C_i near the SiO₂/4H-SiC(1-100) interface (0.9 Å into the 4H-SiC from interface 1, bonded to 3 C at charge +2, bonded to 3 C + 1 Si at charge -4) was studied in TASK (remark: one site in one model; includes a wider rearrangement of the stack; the defect moves or rebonds away from this site; not converged with the cell's size; an unsure charge correction; the same calculation in HSE06 missed its lab check), where its trap energy E_T − E_V for the 0/-2 transition, with E_V of 4H-SiC equals 1.71 eV, its trap energy E_T − E_V for the -2/-3 transition, with E_V of 4H-SiC equals 2.46 eV and its trap energy E_T − E_V for the -3/-4 transition, with E_V of 4H-SiC equals 2.83 eV.